First-principles data

Crystal  Space group  Method  Computed onset energy in excess of the band gap E$_g$ [eV]  Direct optical absorption onset E$_{onset}$ at 10 μm⁻¹ [eV]  Direct absorption coefficient at 589 nm [per μm]  Ideal PCE at 0.5 μm absorber thickness (direct transitions only) [%]
RaCd$_2$Sb$_2$  #164  r2SCAN+rVV10 shifted to the HSE06 gap  0.23  1.62  16  12.4
Rb$_3$P$_2$Cl$_9$  #164  r2SCAN+rVV10 shifted to the HSE06 gap  0.10  2.94  0.00  9.4